Simulation summary

With GGA-PBEsol, we obtain for the band of the Si-O stretch of OH bonded to Si and Y (one mode per cell) at the reacting site before the step Y-O-H* + HfCl4 → Y-O-HfCl3* + HCl (earlier: YCp3 binds at O-H and loses Cp as CpH, then H2O replaces the grafted group's Cp with OH, releasing CpH (twice)) on hydroxylated (101) face of α-cristobalite SiO2 with 4.9 OH nm⁻² present as single silanols (cell area 1.6 nm²) (remark: such values missed their lab check in r2SCAN+rVV10; one OH had gained or lost an atom beforehand, which the equation doesn't show) a harmonic vibrational wavenumber ν̃ of 855 1/cm. Calculations on the ScSi(010) slab with one Pd atom substituted at the Si site 2.1 Å below its Sc-terminated surface (setting with b > a > c) with rev-vdW-DF2 yield a vertical offset of Pd above the highest atoms of the clean substrate of -1.98 Å, a distance of Pd from the ideal lattice position of 0.10 Å, a r(Pd–nearest Si) of 2.49 Å, a r(Pd–nearest Sc) of 2.77 Å, a partial charge on Pd from Bader analysis of -1.77 e and a maximum host-atom displacement of 0.07 Å. With r2SCAN+rVV10, we obtain for a freestanding (101)-oriented HfO2 thin film 8 cation layers thick, cut from the ferroelectric orthorhombic Pca2_1 phase (polar direction c, surface excess of 1 O per 36 Å² on each side, as peroxo species) (remark: the same calculation in HSE06 missed its lab check; it may have no barrier to the lower form; only metastable; the k-mesh can miss a band edge) a bulk-based ionization potential (IP) of the positive polar face of 6.14 eV. With RPBE//rev-vdW-DF2, we obtain for the reaction Ru(chd)(CO)3* → Ru(cyclo[CH2CHCHCHCHCH])(CO)3* + H* on Al-terminated RuAl(100) precovered with 6.2 CH3 per nm² (1.61 nm² cell, chd: 1,3-cyclohexadiene) (remark: the barrier may be too high, as the path starts above the reactants' lowest state) an E_TS − E(gas-phase reactant) of 4.94 eV. With optB88-vdW//rev-vdW-DF2, we obtain for the step from cyclo[CH(O)CHCHCHCH]* and O* (initial state) to cyclo[CCHCH(O)CHCH]* and OH* (final state) on the Ir(100) facet (remark: the same calculation in rev-vdW-DF2 missed its lab check; the barrier may be too low, as DFT didn't follow the whole path) a barrier height from the separately adsorbed reactants of 1.27 eV. Calculations on vacancy-mediated migration of Ca in TiC (#225) (Ti sublattice, paired with V_Ti, rich limits at the elemental references or the onset of spontaneous vacancy formation, other compounds not considered) with optB86b-vdW on r2SCAN geometries (remark: the same calculation in r2SCAN missed its lab check; an upper bound; a lower path may be missing; diffusion in real samples may be far faster) yield a diffusion activation energy at the equilibrium vacancy concentration under Ti-rich conditions of 8.08 eV and a diffusion activation energy at the equilibrium vacancy concentration under C-rich conditions of 7.22 eV. Calculations on an O atom (bonded to 3 In; 2.79 Å from the defect) at an O vacancy holding two H (charge 0; as two H on metals; the missing O was bonded to 4 In; nearest metals In at 2.1 Å, In at 2.2 Å, In at 2.4 Å, In at 2.9 Å and In at 3.9 Å) in amorphous In2O3 with HSE06 on r2SCAN geometries (remark: such values missed their lab check; a learned potential made the glass) yield a ¹⁷O NMR quadrupolar coupling parameter C_Q of 5.40 MHz. Calculations on a Ni substitutional on Zn (Ni_Zn) in inverse spinel Zn2SnO4 (#91) (site 4a, first coordination shell 6 × O, average site–O distance 2.13 Å) with r²SCAN yield a distance between Ni and its nearest neighbor O in the +2 charge state of 1.91 Å, a Ni displacement from the ideal lattice site, charge state +2 of 0.13 Å, a distance between Ni and its nearest neighbor O in the +1 charge state of 1.93 Å, a Ni displacement from the ideal lattice site, charge state +1 of 0.13 Å, a distance between Ni and its nearest neighbor O in the 0 charge state of 2.06 Å and a Ni displacement from the ideal lattice site, charge state 0 of 0.09 Å. With r2SCAN+rVV10, we obtain for a shorted capacitor of wurtzite Ga0.67Sc0.33N (0001) between N-ended HfN(111) electrodes (8 cation planes thick, ordered alloy with zigzag chains of the rarer cation, rock-salt HfN strained to fit the film, abrupt single-domain model, at the interface that the polarization points toward) (remark: not checked against measurements; an electrode reconstructed) an out-of-plane separation Δz between the film's outermost cations and the electrode's terminating plane of 2.02 Å, a buckling of the interfacial electrode plane of 0.01 Å, a σ_Bader (electrode half next to the interface) of -3.77 e/nm², a mean N Bader charge (outermost N sites of the film) of -1.69 e and a largest outward offset of the film's N from its terminal cation layer of -0.52 Å. Calculations on P on Si's site next to a vacancy of N in beta-Si3N4 (P63/m) (on the N site with 3 Si neighbours at a mean 1.74 Å, net spin 0 μB at charge -2 and 1 μB at charge -3) with HISS (remark: it has rearranged away from the named sites) yield a configuration-coordinate difference ΔQ between the q = -2 and q = -3 equilibrium geometries of 4.34 amu^½ Å and a largest single-atom relaxation between charge states -2 and -3 of 0.56 Å. With rev-vdW-DF2, we obtain for an ordered monolayer of the carboxylic acid C5H10O2 (R-COOH → RCOO* + ½ H2, R = butyl) on bare CoSi2(111), ending in a Si-Co-Si trilayer (5.47 molecules per square nanometre, with 2 in the computational cell) (remark: includes a rearrangement of the surface) a number of gauche defects in the tails of 0 per cell, a mean count of surface attachment bonds of 2 per molecule, a mean bonding distance between oxygen in the molecule and silicon in the surface of 1.83 Å and a length of the bond between the molecule's oxygen atom and the surface cobalt atom of 2.02 Å. With ωB97M-V/C-PCM//B3LYP-D4, we obtain for hydrolytic cleavage of the germanium–silicon bond of the SiGe model compound Ge(SiH3)2(OH)-SiH3 facilitated by aqueous NH3 (3 additional explicit water molecules, 1 M etchant, associative mechanism) (remark: this method missed its lab check; in ωB97M-V/SMD it lies below a neighboring minimum, so is no barrier from that side) a first transition-state free energy with respect to infinitely separated reactants (germanium–oxygen bond formation and hydrogen transfer, 25 °C) of 47.2 kJ mol⁻¹. Calculations on a Pd substitutional on Mg (Pd_Mg) in MgZn7Se8 (#216) (ordered alloy) with HSE (remark: less sure for a partly filled d or f shell; the host's gap may be too narrow) yield an E(+1/0) - E_VBM of 0.46 eV, an E_CBM - E(+1/0) of 2.03 eV, an E(0/-1) - E_VBM of 1.39 eV and an E_CBM - E(0/-1) of 1.10 eV. Calculations on a neutral B atom on Ga's site in GaN(000-1) surface with hydrogen adatoms (0.75 ML H coverage, 1.05 nm² surface cell) with RPBE//r2SCAN+rVV10 (remark: r2SCAN+rVV10 missed its lab check) yield a total-energy difference E_2nd layer − E_6th layer of -0.84 eV and an E_seg(6→4), negative = favourable of -0.07 eV. Calculations on an O atom (neighbours Ga at 1.82 Å (which has 4 O), Zn at 1.91 Å (4 O), Zn at 1.97 Å (4 O)) in non-crystalline In–Ga–Zn oxide with [In]:[Ga]:[Zn] = 1:3:6 (no defects, quench #6, broadening = 1 eV, energy calibrated to expt. ZnO peak) with r2SCAN with a full core hole (remark: such values missed their lab check; a learned potential made the glass) yield an O K-edge onset energy (σ = 0.25 Mb) of 532.30 eV, an intensity-weighted mean energy of the O K-edge absorption (528–548 eV) of 538.61 eV, an energy position of peak 1 of 2 in the O K-edge X-ray absorption near-edge structure of 535.7 eV and a photon energy of O K-edge absorption peak 2 of 2 of 543.2 eV. With r2SCAN+rVV10, we obtain for Ta in place of Si at the coincident-lattice interface between the Si-terminated (111) face of CoSi2 and a graphene bilayer (solute density one per 1.10 nm², 3:7 coincidence cell, 10.9° rotation, graphene strained by 0.1% and 0.1%) (remark: the same calculation in r2SCAN missed its lab check; an idealized interface, with no sites tried inside the graphene) a Rice-Wang strengthening energy per solute atom (positive = strengthening, negative = embrittling), solute remaining on the CoSi2 surface of 0.03 eV and a segregation-induced change in W_sep per unit area (solute staying on the CoSi2 fracture surface) of 0.00 J m⁻².